First-principles data

r2SCAN meta-GGA run on thorium gold hydride ThAuH [#63], (011) facet finished: surface energy σ = 1.31 J/m^2